DFT results

Zr(OH)F2–OZr(OH)3 in aqueous solution, initial state, bond at the dash not yet attacked; B3LYP-D4/C-PCM; distance between the central Zr and the leaving O 1.943 angstrom
second transition state of Zr-O bond breaking during aqueous etching of ZrO2 with HF (modeled by the Zr(OH)F2-OZr(OH)3 cluster), 3 further explicit waters, etchant at 1 mol/L, a path on which the metal first binds the new group; at this point: H transfer; B3LYP-D4/C-PCM; distance between the central Zr and the leaving O 2.019 angstrom; modulus of the imaginary frequency ω_i 1221 1/cm